Relaxed structures from a DFT study of B on Al's site at the As core of the 90° Shockley partial in AlAs (F-43m)

They can include metastable forms and reference structures, such as a clean host or a free molecule. Learned potentials proposed many of the starting structures, and made any amorphous part.

The defect in the dipole's cell (Al287As288B, charge -2), relaxed in r2SCAN:
576
Lattice="19.6482 -19.728 0.0167 22.0094 19.728 -0.0284 0 0 16.0645" pbc="T T T"
Al 22.719 -16.023 0.011
As 22.625 -13.56 0.009
Al 17.993 -12.741 0.01
As 10.988 -10.286 0.018
As 17.977 -10.274 0.009
As 24.896 -10.245 0.005
Al 20.302 -9.447 0.011
As 20.355 -6.983 0.015
As 27.232 -6.99 0.012
Al 15.724 -6.152 0.006
Al 29.542 -6.201 0.031
Al 8.612 -6.13 0.014
Al 22.679 -6.148 0.018
As 8.519 -3.671 0.016
As 15.866 -3.694 0.005
As 22.832 -3.685 0.024
As 29.602 -3.742 0.024
Al 3.808 -2.863 0.005
Al 18.233 -2.869 0.019
Al 25.168 -2.848 0.031
As 18.612 -0.426 0.017
Al 1.082 0.415 0.011
Al 7.926 0.403 0.039
Al 20.944 0.419 0.026
As 35.45 2.811 -0.014
As 21.199 2.875 0.012
Al 23.53 3.709 0.016
Al 16.684 3.757 0.007
As 30.653 6.076 0.031
As 16.75 6.199 0.009
As 23.635 6.171 0.007
Al 32.982 6.941 0.003
Al 19.046 7.006 0.004
Al 25.967 6.985 0.013
As 12.146 9.431 -0.001
As 19.062 9.457 0.001
As 25.998 9.452 0
Al 14.459 10.2 0.008
Al 21.362 10.287 -0.006
Al 28.328 10.273 0.005
As 14.442 12.633 0.026
As 21.318 12.746 -0.016
As 28.299 12.741 -0.012
Al 16.718 13.491 -0.021
Al 23.625 13.571 -0.017
As 3.426 -0.415 0.069
Al 30.635 3.573 0.092
Al 31.905 -2.975 0.18
Al 13.979 0.613 0.26
As 32.363 -0.526 0.646
Al 11.651 0.605 1.364
As 34.736 -0.6 1.734
As 12.264 -3.58 1.86
As 10.964 2.932 1.923
As 16.957 -16.854 2.009
Al 19.268 -16.021 2.016
As 19.166 -13.559 2.015
As 26.06 -13.518 1.994
Al 14.442 -12.81 2.015
Al 21.479 -12.73 2.016
As 14.465 -10.311 2.011
As 21.461 -10.267 2.016
As 28.332 -10.264 2.005
Al 16.803 -9.463 2.018
Al 30.642 -9.497 2.02
Al 9.829 -9.414 2.029
Al 23.77 -9.424 2.018
As 30.633 -7.064 2.033
As 16.864 -6.988 2.025
As 23.826 -6.963 2.021
As 9.844 -6.915 2.019
Al 19.207 -6.16 2.025
Al 12.195 -6.067 1.953
Al 26.141 -6.125 2.022
As 5.028 -3.67 2.021
As 19.362 -3.695 2.034
As 26.298 -3.657 2.028
Al 35.137 -3.026 1.976
Al 21.715 -2.852 2.032
Al 14.711 -2.819 1.992
As 22.102 -0.405 2.025
As 29.196 -0.342 2.027
Al 17.556 0.407 2.045
Al 24.492 0.416 2.014
Al 39.284 0.416 1.983
As 4.219 2.873 1.998
As 17.767 2.869 2.015
As 24.703 2.877 2.012
Al 34.101 3.449 2.001
Al 20.07 3.707 2.02
Al 27.071 3.664 2.025
Al 6.482 3.76 1.965
Al 13.23 3.797 1.976
As 34.116 5.996 1.99
As 27.142 6.142 2.013
As 13.29 6.233 2.009
As 20.175 6.167 2.013
Al 29.492 6.942 2.036
Al 8.708 7.023 1.963
Al 15.599 6.991 2.017
Al 22.486 7.001 2.014
As 15.606 9.433 2.027
As 29.515 9.436 2.01
As 22.518 9.464 2.005
Al 17.9 10.26 2.009
Al 24.837 10.291 2.005
As 17.859 12.711 2.004
As 24.807 12.757 1.994
Al 20.147 13.554 1.993
Al 27.13 13.591 1.998
As 20.028 16.009 1.978
Al 22.312 16.852 1.977
As 21.97 19.305 1.982
Al 32.946 -6.342 2.064
As 32.922 -3.942 2.134
Al 7.355 -2.792 2.057
Al 28.635 -2.815 2.051
As 15.278 -0.422 2.071
Al 4.634 0.425 2.053
As 31.667 2.5 2.091
As 7.017 -0.343 2.179
B 31.245 0.317 2.191
As 11.797 -0.39 3.68
As 32.239 -0.46 3.84
Al 11.205 -2.763 3.929
As 38.083 -0.423 3.937
Al 35.623 0.322 3.901
As 20.434 -16.849 4.02
Al 22.735 -16.018 4.026
As 15.655 -13.596 4.017
As 22.631 -13.557 4.022
Al 17.982 -12.754 4.019
Al 24.929 -12.72 4.018
As 10.99 -10.304 4.024
As 17.978 -10.286 4.02
As 24.902 -10.262 4.022
Al 20.303 -9.452 4.022
Al 13.31 -9.42 4.008
Al 27.205 -9.441 4.016
As 20.365 -6.988 4.024
As 27.23 -6.991 4.028
As 13.341 -6.923 3.991
Al 29.536 -6.195 4.038
Al 15.701 -6.13 4.028
Al 22.689 -6.142 4.027
Al 8.685 -6.014 4.029
As 36.262 -3.758 4.025
As 15.814 -3.661 4.04
As 22.854 -3.684 4.029
As 8.715 -3.494 4.035
Al 3.786 -2.872 4.019
Al 18.202 -2.854 4.031
Al 25.192 -2.84 4.042
As 3.433 -0.419 4.015
As 25.63 -0.404 4.029
Al 1.106 0.421 3.997
Al 14.095 0.39 4.044
Al 20.945 0.419 4.037
As 35.405 2.792 3.988
As 14.321 2.864 3.969
As 21.211 2.877 4.021
As 7.559 3.016 3.998
Al 16.62 3.687 4.013
Al 23.544 3.708 4.019
Al 37.738 3.66 3.978
Al 9.86 3.789 3.952
As 30.655 6.046 4.036
As 16.718 6.146 4.022
As 9.853 6.235 3.963
As 23.648 6.176 4.015
Al 32.981 6.919 3.999
Al 12.15 7.025 4.011
Al 19.021 6.975 4.018
Al 25.981 6.998 4.014
As 19.048 9.432 4.014
As 12.145 9.46 4.018
As 26.021 9.474 4.007
Al 14.458 10.224 4.042
Al 21.35 10.272 4.012
Al 28.357 10.31 4.011
As 21.309 12.731 4.001
As 28.361 12.802 4
Al 16.705 13.52 4.015
Al 23.614 13.561 3.999
As 23.492 16.019 3.986
Al 18.859 16.864 3.976
As 29.605 -3.754 4.06
Al 31.867 -2.86 4.065
As 18.596 -0.411 4.087
Al 28.046 0.383 4.115
As 28.207 2.849 4.062
Al 30.612 3.533 4.09
As 14.435 12.655 4.07
Al 8.042 0.615 4.271
Al 10.364 0.603 5.383
Al 39.276 0.407 5.935
As 10.975 2.939 5.938
As 16.938 -16.86 6.014
Al 19.256 -16.03 6.024
As 19.158 -13.566 6.028
As 26.06 -13.517 6.039
Al 14.478 -12.758 6.022
Al 21.473 -12.737 6.03
As 14.481 -10.276 6.014
As 21.453 -10.274 6.031
As 28.338 -10.261 6.021
Al 16.817 -9.453 6.025
Al 30.645 -9.473 6.038
Al 9.829 -9.421 6.029
Al 23.762 -9.431 6.026
As 16.873 -6.986 6.022
As 23.812 -6.973 6.035
As 30.637 -7.037 6.048
As 9.843 -6.922 6.031
Al 19.212 -6.162 6.027
Al 12.191 -6.07 6.019
Al 26.128 -6.142 6.038
As 5.006 -3.702 6.018
As 19.36 -3.703 6.024
As 12.254 -3.579 6.022
Al 21.707 -2.861 6.025
Al 35.115 -2.901 6.025
Al 7.32 -2.81 6.026
As 34.68 -0.487 5.968
As 22.077 -0.415 6.025
Al 24.417 0.426 6.001
As 4.211 2.878 6.023
As 17.744 2.864 6.025
As 24.68 2.885 6.031
Al 34.206 3.606 6.021
Al 13.263 3.729 5.985
Al 20.061 3.692 6.023
Al 27.034 3.704 6.044
Al 6.483 3.761 6.03
As 34.166 6.1 6.012
As 13.285 6.182 6.004
As 20.17 6.156 6.025
As 27.13 6.17 6.029
Al 29.487 6.943 6.03
Al 8.712 7.02 5.981
Al 15.589 6.975 6.031
Al 22.485 6.988 6.022
As 15.604 9.421 6.045
As 29.514 9.436 6.017
As 22.515 9.452 6.017
Al 17.901 10.247 6.021
Al 24.834 10.277 6.014
As 17.865 12.696 6.012
As 24.798 12.74 6.004
Al 20.147 13.558 6.006
Al 27.12 13.569 6.002
As 20.027 16.017 5.984
Al 22.314 16.858 5.992
As 21.993 19.317 5.977
Al 32.924 -6.226 6.071
As 32.88 -3.788 6.108
As 26.274 -3.688 6.053
Al 14.671 -2.798 6.066
Al 28.591 -2.811 6.068
As 6.746 -0.409 6.102
As 29.221 -0.44 6.121
Al 4.47 0.414 6.06
Al 17.389 0.415 6.079
As 31.857 2.76 6.123
As 15 -0.351 6.19
Al 32.114 0.276 6.157
As 10.222 -0.405 7.684
Al 10.841 -2.787 7.936
Al 27.836 0.39 7.935
Al 35.897 0.372 7.861
As 20.422 -16.854 8.034
Al 22.72 -16.023 8.041
As 15.667 -13.566 8.034
As 22.625 -13.56 8.038
Al 17.992 -12.74 8.037
Al 24.914 -12.696 8.033
As 10.985 -10.283 8.044
As 17.975 -10.274 8.038
As 24.894 -10.247 8.037
Al 13.319 -9.44 8.025
Al 20.3 -9.45 8.038
Al 27.204 -9.447 8.03
As 13.369 -6.962 8.006
As 20.347 -6.987 8.042
As 27.227 -6.998 8.045
Al 15.721 -6.153 8.032
Al 22.669 -6.154 8.04
Al 8.614 -6.13 8.042
As 36.268 -3.795 8.005
As 8.52 -3.671 8.046
As 15.862 -3.695 8.03
As 22.804 -3.695 8.043
Al 3.81 -2.864 8.036
Al 18.227 -2.872 8.036
Al 25.129 -2.853 8.031
As 18.6 -0.429 8.03
As 25.473 -0.406 8.03
As 38.227 -0.435 7.973
Al 1.092 0.415 8.042
Al 20.926 0.419 8.017
As 28.188 2.85 8.045
As 35.45 2.819 8.019
As 7.623 2.881 8.011
As 21.196 2.874 8.036
As 14.401 3.014 8.019
Al 23.527 3.707 8.036
Al 37.766 3.696 8.003
Al 9.879 3.771 7.953
Al 16.686 3.755 8.036
As 9.849 6.216 7.984
As 16.751 6.198 8.039
As 23.636 6.17 8.034
Al 32.974 6.945 8.016
Al 12.155 6.993 8.011
Al 19.049 7.003 8.034
Al 25.967 6.99 8.038
As 12.147 9.433 8.017
As 19.063 9.455 8.032
As 25.999 9.456 8.028
Al 14.447 10.24 8.043
Al 21.364 10.284 8.025
Al 28.332 10.267 8.027
As 21.319 12.743 8.015
As 28.302 12.737 8.015
Al 16.708 13.494 8.016
Al 23.626 13.569 8.013
As 23.508 16.028 8
Al 18.867 16.834 7.997
Al 29.535 -6.211 8.061
As 29.597 -3.766 8.08
As 3.433 -0.416 8.102
Al 7.928 0.404 8.07
Al 30.588 3.591 8.088
As 30.639 6.089 8.052
As 14.414 12.687 8.065
Al 31.901 -3.017 8.216
Al 13.984 0.612 8.29
As 32.355 -0.607 8.654
Al 11.656 0.604 9.396
As 34.673 -0.604 9.742
As 12.266 -3.578 9.891
As 16.962 -16.847 10.03
Al 19.273 -16.02 10.043
As 19.164 -13.56 10.044
As 26.058 -13.524 10.024
Al 14.464 -12.773 10.043
Al 21.476 -12.737 10.046
As 14.472 -10.285 10.042
As 21.448 -10.277 10.046
As 28.332 -10.275 10.033
Al 16.809 -9.453 10.048
Al 30.649 -9.52 10.045
Al 23.755 -9.444 10.048
As 23.789 -6.989 10.05
As 9.845 -6.911 10.049
Al 26.1 -6.174 10.049
Al 12.197 -6.065 9.983
As 26.192 -3.717 10.049
Al 35.125 -3.021 10.014
Al 21.68 -2.86 10.049
Al 14.714 -2.819 10.023
As 28.767 -0.459 10.013
Al 24.333 0.437 10.023
Al 39.297 0.425 9.988
As 4.219 2.87 10.029
As 10.965 2.932 9.954
As 17.768 2.864 10.044
Al 34.17 3.567 10.022
Al 20.071 3.7 10.05
Al 6.482 3.756 9.996
Al 13.232 3.796 10.006
As 34.136 6.072 10.021
As 13.29 6.233 10.038
As 20.178 6.161 10.043
Al 8.708 7.015 9.992
Al 15.598 6.994 10.044
Al 22.489 6.997 10.043
As 15.603 9.439 10.049
As 29.514 9.445 10.042
As 22.521 9.461 10.035
Al 17.902 10.255 10.04
Al 24.839 10.292 10.036
As 17.861 12.706 10.032
As 24.809 12.756 10.025
Al 20.149 13.55 10.023
Al 27.134 13.588 10.028
As 20.032 16.007 10.004
Al 22.317 16.85 10.006
As 21.976 19.304 10.011
Al 9.829 -9.408 10.056
As 30.641 -7.093 10.052
As 16.859 -6.982 10.055
Al 32.932 -6.305 10.131
Al 19.199 -6.162 10.052
As 5.032 -3.673 10.052
As 19.337 -3.699 10.061
Al 28.5 -2.918 10.062
Al 7.358 -2.794 10.088
As 15.283 -0.423 10.102
As 21.995 -0.408 10.055
Al 4.638 0.423 10.085
Al 17.564 0.402 10.074
As 31.738 2.764 10.146
As 24.675 2.887 10.051
Al 27.043 3.691 10.053
As 27.131 6.162 10.05
Al 29.483 6.955 10.062
As 32.885 -3.88 10.249
As 7.02 -0.344 10.21
Al 31.027 0.383 10.439
As 11.802 -0.389 11.714
As 38.092 -0.424 11.938
Al 35.692 0.397 11.867
As 15.667 -13.574 12.047
Al 24.921 -12.74 12.049
Al 27.186 -9.489 12.046
Al 13.315 -9.407 12.043
As 13.341 -6.914 12.026
As 29.486 -3.916 12.05
As 36.27 -3.765 12.044
Al 3.791 -2.874 12.05
Al 11.209 -2.762 11.962
As 3.436 -0.421 12.046
Al 1.11 0.42 12.026
Al 27.696 0.415 11.99
As 35.434 2.848 12.012
As 14.321 2.864 12.002
As 7.558 3.013 12.03
Al 16.622 3.682 12.043
Al 37.774 3.687 12.004
Al 9.86 3.785 11.984
As 16.72 6.141 12.047
As 9.851 6.231 11.995
Al 12.151 7.017 12.044
Al 19.024 6.969 12.049
Al 32.984 6.952 12.037
As 19.051 9.427 12.043
As 26.02 9.481 12.044
Al 21.353 10.268 12.042
Al 28.357 10.313 12.047
As 21.313 12.728 12.03
As 28.363 12.804 12.034
Al 16.712 13.508 12.044
Al 23.618 13.559 12.03
As 23.496 16.017 12.016
Al 18.867 16.853 11.999
As 20.431 -16.852 12.05
Al 22.733 -16.025 12.057
As 22.622 -13.568 12.054
Al 17.993 -12.746 12.051
As 10.99 -10.28 12.059
As 17.976 -10.282 12.052
As 24.881 -10.289 12.053
Al 20.299 -9.456 12.054
As 27.184 -7.052 12.056
As 20.346 -6.995 12.057
Al 29.501 -6.332 12.058
Al 22.663 -6.159 12.057
Al 15.703 -6.126 12.063
Al 8.688 -6.012 12.063
As 15.812 -3.658 12.076
As 22.791 -3.7 12.06
As 8.717 -3.493 12.069
Al 18.2 -2.855 12.071
Al 25.11 -2.871 12.056
As 18.582 -0.412 12.135
As 25.391 -0.415 12.053
Al 14.101 0.389 12.078
Al 20.923 0.42 12.099
As 28.199 2.847 12.078
As 21.202 2.876 12.062
Al 30.613 3.622 12.144
Al 23.53 3.714 12.058
As 30.641 6.108 12.094
As 23.645 6.18 12.053
Al 25.976 7.009 12.053
As 12.145 9.451 12.052
Al 14.46 10.211 12.07
As 14.442 12.644 12.103
Al 31.704 -3.043 12.249
Al 8.043 0.613 12.304
As 31.177 -0.627 12.763
Al 10.366 0.602 13.416
As 28.911 -0.605 13.855
As 34.787 -0.485 13.92
As 16.941 -16.857 14.047
As 14.49 -10.258 14.048
Al 28.478 -3.023 14.05
Al 35.119 -2.941 14.039
Al 39.273 0.413 13.962
As 10.973 2.937 13.972
Al 13.262 3.727 14.019
As 13.284 6.179 14.04
As 34.189 6.153 14.045
Al 8.71 7.011 14.016
As 17.873 12.691 14.04
As 24.798 12.742 14.039
Al 20.154 13.555 14.034
Al 27.12 13.57 14.036
As 20.035 16.017 14.009
Al 22.32 16.858 14.02
As 21.989 19.316 14
Al 19.261 -16.031 14.058
As 19.155 -13.569 14.063
As 26.056 -13.522 14.073
Al 14.503 -12.733 14.057
Al 21.469 -12.745 14.064
As 21.441 -10.284 14.065
As 28.335 -10.272 14.057
Al 23.749 -9.453 14.06
Al 30.646 -9.495 14.079
Al 9.83 -9.415 14.071
Al 16.825 -9.444 14.061
As 30.638 -7.059 14.089
As 16.876 -6.979 14.058
As 23.779 -6.999 14.067
As 9.844 -6.917 14.068
Al 32.939 -6.285 14.121
Al 19.213 -6.159 14.068
Al 26.091 -6.201 14.067
Al 12.193 -6.067 14.056
As 26.166 -3.751 14.07
As 5.007 -3.701 14.051
As 19.358 -3.701 14.069
As 12.256 -3.577 14.059
Al 21.703 -2.861 14.08
Al 7.321 -2.809 14.059
Al 14.674 -2.797 14.105
As 6.745 -0.41 14.135
As 22.068 -0.414 14.095
Al 4.468 0.413 14.094
Al 17.39 0.415 14.129
Al 24.398 0.438 14.1
As 4.209 2.876 14.056
As 17.741 2.865 14.062
As 24.676 2.891 14.071
Al 20.058 3.692 14.065
Al 27.028 3.705 14.063
Al 34.262 3.682 14.059
Al 6.482 3.756 14.064
As 20.168 6.156 14.061
As 27.128 6.171 14.065
Al 15.592 6.962 14.057
Al 22.482 6.99 14.059
Al 29.48 6.963 14.094
As 15.611 9.404 14.067
As 22.514 9.454 14.052
As 29.512 9.45 14.063
Al 17.904 10.241 14.051
Al 24.833 10.28 14.052
As 32.9 -3.845 14.188
As 15.001 -0.35 14.23
As 31.926 2.843 14.156
Al 32.559 0.46 14.442
As 10.22 -0.406 15.717
Al 35.921 0.372 15.9
As 13.372 -6.963 16.043
As 36.282 -3.791 16.025
Al 10.839 -2.787 15.97
As 25.65 -0.409 16.042
As 38.243 -0.438 16.004
As 7.622 2.88 16.045
As 28.233 2.867 16.041
Al 37.771 3.688 16.044
Al 9.877 3.77 15.987
As 9.847 6.214 16.021
Al 12.153 6.991 16.049
As 23.506 16.03 16.034
Al 18.881 16.831 16.023
As 20.42 -16.854 16.07
As 15.667 -13.572 16.069
Al 24.915 -12.695 16.067
Al 13.321 -9.442 16.065
Al 27.206 -9.442 16.065
Al 28.066 0.417 16.054
As 14.399 3.014 16.054
